Calculated properties

Task: estimate the HSE06-D3(BJ)//r2SCAN+rVV10 result for the etch step (*O)SiF3 + HF(g) + NH3(g) → *OH + NH3(g) + SiF4(g) (HF breaking the last Si-O back bond, with NH3 as the proton's relay; once the site has reacted with 1 HF) on amorphous SiO2 with an OH coverage of 4.1 nm⁻² (initial first coordination shell of one Si: F at 1.56, 1.57, 1.57 Å and O at 1.59 Å, in-plane cell area 1.45 nm²) (remark: not checked against measurements; a proton is already shared or passed in the adsorbed state; one patch of a glass that a learned potential made; one site of one small amorphous model; the surface is metastable, as it has a lower form).
Answer: total adsorption energy of both molecules before reaction, negative if bound -1.60 eV

Task: estimate the RPBE//r2SCAN+rVV10 result for the etch step (*N)2(*NH)Hf(NH2) + HF(g) + H2O(g) → (*N)2(*NH)HfF + H2O(g) + NH3(g) (HF replacing NH2, with H2O as the proton's relay; Hf in place of the reacting Si atom; the site also has a dative bond to *NH) on β-Si3N4(0001) with surface group densities of 6.0 nm⁻² for NH2 and 6.0 nm⁻² for NH (periodic slab with a lateral area of 1.50 nm²) (remark: not checked against measurements; a proton is already shared or passed in the adsorbed state).
Answer: total adsorption energy of the two co-adsorbed reactants (negative for exothermic adsorption) -0.93 eV

Task: estimate the HSE06-D3(BJ)//r2SCAN+rVV10 with a ωB97M-V cluster correction result for the etch step (*C)2(*CH)CH + HF(g) + HF(g) → (*C)2(*CH)CF + HF(g) + H2(g) (HF replacing H, with a second HF as the proton's relay) on diamond(100)(2×1) with a single H on every dimer atom (periodic slab with a lateral area of 1.01 nm²) (remark: not checked against measurements).
Answer: total adsorption energy of the two co-adsorbed reactants (negative for exothermic adsorption) -0.45 eV, energy of reaction for infinitely separated reactants and products 0.74 eV, ΔE_rxn from isolated reactants to adsorbed products (before desorption) 0.35 eV and energy change on desorption of both gaseous product molecules 0.39 eV

Q: What does HSE06-D3(BJ)//r2SCAN+rVV10 give for the etch step (*Ge)(*Si)(*SiH)GeF + HF(g) + H2O(g) → (*Ge)(*SiH)GeF2 + *SiH + H2O(g) (HF breaking the Ge-Si back bond, with H2O as the proton's relay) on Si0.5Ge0.5(100)-(2×1), with one H on each dimer atom (at the Ge that starts bonded to F at 1.77, Si at 2.40, Si at 2.47 and Ge at 2.44 Å, whose 2.40 Å bond breaks, 1.22 nm² cell) (remark: not checked against measurements; one random arrangement of the alloy)?
A: The total adsorption energy of the two co-adsorbed reactants (negative for exothermic adsorption) is -0.97 eV, the energy of reaction for infinitely separated reactants and products is 0.07 eV, the ΔE_rxn from isolated reactants to adsorbed products (before desorption) is -0.34 eV and the E_des of the gaseous product is 0.41 eV.

Task: estimate the HSE06-D3(BJ)//r2SCAN+rVV10 result for the etch step (*Ge)SiHF2 + HF(g) + H2O(g) → *GeH + H2O(g) + SiHF3(g) (HF breaking the last Si-Ge back bond, with H2O as the proton's relay) on Ge(111) surface with each topmost Ge atom bonded to one H atom (periodic slab with a lateral area of 1.25 nm²) (remark: not checked against measurements).
Answer: total adsorption energy of the two co-adsorbed reactants (negative for exothermic adsorption) -0.70 eV

Q: What does ωB97M-V//r2SCAN+rVV10 give for the etch step (*Si)Si(OH)3 + H2O(g) + H2O(g) → *SiH + H2O(g) + Si(OH)4(g) (H2O breaking the last Si-Si back bond, with a second H2O as the proton's relay; once the site has reacted with 2 H2O) on Si(100)-(2×1), with one H on each dimer atom (1.18 nm² cell) (remark: not checked against measurements)?
A: The total adsorption energy of both molecules before reaction, negative if bound is -0.95 eV, the reaction energy at infinite separation of both reactants and products is -1.09 eV, the energy of reaction from the isolated reactants to the adsorbed products, without desorption is -1.88 eV and the energy required to desorb both product molecules into the gas phase is 0.78 eV.

Task: estimate the RPBE//r2SCAN+rVV10 result for the etch step *ZnF + *O + HF(g) + HF(g) → *ZnF-F + *O-H + HF(g), where F is shared with Zn and Zn (HF splitting its H-F bond over ZnF and O, with a second HF as the proton's relay) on wurtzite ZnO(10-10), fluorinated, F coverage 11.9 nm⁻² (site Zn initially bonded to O (1.88 Å), O (1.93 Å), O (1.99 Å) and F (2.05 Å), 1.34 nm² cell) (remark: not checked against measurements; the surface is metastable, as it has a lower form).
Answer: total adsorption energy of the two co-adsorbed reactants (negative for exothermic adsorption) -0.26 eV, energy of reaction for infinitely separated reactants and products -0.19 eV, ΔE_rxn from isolated reactants to adsorbed products (before desorption) -0.45 eV and E_des of the gaseous product 0.26 eV

Q: What does RPBE//r2SCAN+rVV10 give for the etch step *Zn + *OH + HF(g) + NH3(g) → *Zn-F + H2O(g) + NH3(g) (HF turning OH into H2O, with NH3 as the proton's relay, with its F going to Zn) on amorphous InGaZnO4 with an OH coverage of 6.9 nm⁻² (lateral cell area of 1.16 nm²) (remark: not checked against measurements; one patch of a glass that a learned potential made; the surface is metastable, as it has a lower form)?
A: The total adsorption energy of both molecules before reaction, negative if bound is -0.44 eV, the reaction energy at infinite separation of both reactants and products is 0.29 eV and the reaction energy from the separated reactants to the separated products, at the best site found is -0.33 eV.

Q: What does RPBE//r2SCAN+rVV10 give for the etch step (*NH)2(*O)Si(OH) + HF(g) + NH3(g) → (*NH)2(*O)SiF + H2O(g) + NH3(g) (HF replacing OH, with NH3 as the proton's relay) on amorphous Si2N2O with NH2, OH and NH surface densities of 1.7, 3.4 and 3.4 nm⁻², respectively (Si site, starting coordination 2 O (1.62, 1.66 Å) + 2 N (1.70, 1.73 Å), rupture of the 1.62 Å bond, lateral cell area 1.18 nm²) (remark: not checked against measurements; a proton is already shared or passed in the adsorbed state; one patch of a glass that a learned potential made; one site of one small amorphous model; the surface is metastable, as it has a lower form)?
A: The total adsorption energy of the two co-adsorbed reactants (negative for exothermic adsorption) is -0.97 eV.

Task: estimate the HSE06-D3(BJ)//r2SCAN+rVV10 result for the etch step *Ga + *NH + HF(g) + H2O(g) → *Ga-F + *NH-H + H2O(g) (HF splitting its H-F bond over Ga and NH, with H2O as the proton's relay) on GaN(10-10), with one OH on each top Ga and one H on each top N (0.99 nm² cell) (remark: not checked against measurements).
Answer: total adsorption energy of the two co-adsorbed reactants (negative for exothermic adsorption) -1.23 eV